According to r2SCAN+U+rVV10, Ba2CrWO6 (I4/mmm) has a density of 7.40 g/cm³ and an energy above competing phases of 54 meV/atom.